DFT results

Compound; Case; Method; Remark; Initial-state O 1s binding-energy shift (relative to its element's mean in the defect-free film) [eV]; Initial-state O 1s binding-energy shift (relative to the same atom without the defect) [eV]
InGaZnO₄ (amorphous); "O atom (bonded to 2 In, 1 Ga and 1 Zn; 3.98 Å from the defect) at interstitial H (charge +1; as a hydroxyl; nearest metals Zn at 2.2 Å, In at 2.6 Å, Ga at 2.7 Å, In at 2.8 Å and Ga at 2.9 Å)"; DFT (r2SCAN); "not checked against measurements; a learned potential made the glass; without the cell's charged background, about 0.2 eV higher per unit of positive charge; with the core hole its sign may differ"; 0.27; -0.03